[r²SCAN+D4] Cu₃Al(112̄0) (#156), 4.0 Å thick: average DOS within approximately ±0.2 eV of the Fermi level = 0.451 states/eV per atom
[PBEsol] La5Zn4Al (P4/mmm), (110) surface, 10.4 Å film: average DOS within approximately ±0.2 eV of the Fermi level = 0.932 states/eV per atom
[r2SCAN] W₂Co₃Pt₄(110) (#12), 10.3 Å thick: average DOS within approximately ±0.2 eV of the Fermi level = 0.752 states/eV per atom, degree of spin polarisation around EF = -35.26 %, largest local magnetic moment (spin contribution) = 1.841 μ_B
[HISS] Ti₅WZn₂(100) (#139), 6.8 Å thick: average DOS within approximately ±0.2 eV of the Fermi level = 0.708 states/eV per atom
[rev-vdW-DF2] HfPdAgAl(110) (#216), 11.4 Å thick: average DOS within approximately ±0.2 eV of the Fermi level = 0.564 states/eV per atom
[PBEsol] Sr2Pt3Zn6, (10-10) film, about 13 Å thick (on the ordered crystal's own axes): average DOS within approximately ±0.2 eV of the Fermi level = 0.417 states/eV per atom
[r2SCAN] V₂Mo₁₃(110) (#2), 8.3 Å thick: average DOS within approximately ±0.2 eV of the Fermi level = 0.819 states/eV per atom
[PBEsol] MgPd3P (P21/m), (010) surface, 3.9 Å film: average DOS within approximately ±0.2 eV of the Fermi level = 0.422 states/eV per atom
[r2SCAN] Au₅Ag₄Zn₄(110) (#87), 7.1 Å thick (remark: doubtful): average DOS within approximately ±0.2 eV of the Fermi level = 0.276 states/eV per atom
[LDA+SOC] hcp Sn (P63/mmc), (0001) surface, 10.7 Å film: average DOS within approximately ±0.2 eV of the Fermi level = 0.582 states/eV per atom
[r²SCAN+rVV10] LiMgPdSn(110) (#216), 9.1 Å thick: average DOS within approximately ±0.2 eV of the Fermi level = 0.317 states/eV per atom
[rVV10] Hf₃ZrSeTe₇ (#8), 2D sheet, 2L: average DOS within approximately ±0.2 eV of the Fermi level = 0.212 states/eV per atom
[r2SCAN] LaY₂In₆(101̄0) (#191), 14.7 Å thick (remark: doubtful): average DOS within approximately ±0.2 eV of the Fermi level = 0.551 states/eV per atom
[r²SCAN+SOC] Ta4Pd (Fmmm), (010) surface, 6.7 Å film: average DOS within approximately ±0.2 eV of the Fermi level = 0.897 states/eV per atom
[r2SCAN] YScCu, slab cut parallel to the (110) plane, slab thickness of about 12 Å, indexed in the ordered cell, Cu atoms nearest the surface replaced with Pd: average DOS within approximately ±0.2 eV of the Fermi level = 0.897 states/eV per atom, degree of spin polarisation around EF = 27.09 %, largest local magnetic moment (spin contribution) = 0.265 μ_B
[r²SCAN+D3(BJ)-ATM] CaPd₂Sn(101̄0) (#194), 3.9 Å thick (remark: doubtful): average DOS within approximately ±0.2 eV of the Fermi level = 0.586 states/eV per atom
[r2SCAN] CaMgAuIn (#12): average DOS within approximately ±0.2 eV of the Fermi level = 0.406 states/eV per atom
[r2SCAN] UB12 (Fm-3m), (001) surface, 7.4 Å film: average DOS within approximately ±0.2 eV of the Fermi level = 0.536 states/eV per atom
[HSEsol] ScNiCu(100) (#63), 5.9 Å thick: average DOS within approximately ±0.2 eV of the Fermi level = 0.433 states/eV per atom
[LDA (VWN)] In₃Sn(111) (#221), 8.1 Å thick (remark: doubtful): average DOS within approximately ±0.2 eV of the Fermi level = 0.423 states/eV per atom
[r2SCAN] MgRhSi₂ (#63): average DOS within approximately ±0.2 eV of the Fermi level = 0.273 states/eV per atom
[LDA] Ba₂IrO₄(100) (#139), 6.0 Å thick: average DOS within approximately ±0.2 eV of the Fermi level = 0.815 states/eV per atom
[optB88-vdW] Nb3Si2 (P4/mbm): average DOS within approximately ±0.2 eV of the Fermi level = 0.656 states/eV per atom
[r2SCAN] CaLaPd4Ge2 (P-6m2), (11-20) surface, 10.9 Å film: average DOS within approximately ±0.2 eV of the Fermi level = 0.607 states/eV per atom
[LDA] LaScIn (#129): average DOS within approximately ±0.2 eV of the Fermi level = 1.587 states/eV per atom
[r2SCAN] Ru₃RhAl₄ (#123): average DOS within approximately ±0.2 eV of the Fermi level = 0.592 states/eV per atom
[HSE06] Sn₅BiSe₆(010) (#12), 6.2 Å thick (remark: doubtful): average DOS within approximately ±0.2 eV of the Fermi level = 0.198 states/eV per atom
[TASK] Sc₂SnN(112̄0) (#166), 9.8 Å thick: average DOS within approximately ±0.2 eV of the Fermi level = 0.397 states/eV per atom
[PBEsol] NiAgSe₃(010) (#12), 5.8 Å thick: average DOS within approximately ±0.2 eV of the Fermi level = 0.378 states/eV per atom
[r2SCAN] BaCuGe₃(100) (#107), 6.8 Å thick (remark: doubtful): average DOS within approximately ±0.2 eV of the Fermi level = 0.471 states/eV per atom
[HSE06] YZn₃, slab cut parallel to the (001) plane, ca. 10 Å thick, outermost zinc exchanged for lithium: average DOS within approximately ±0.2 eV of the Fermi level = 0.448 states/eV per atom
[mBEEF] Mg₃Y₃Pd₂Au(101̄0) (#189), 12.9 Å thick: average DOS within approximately ±0.2 eV of the Fermi level = 0.846 states/eV per atom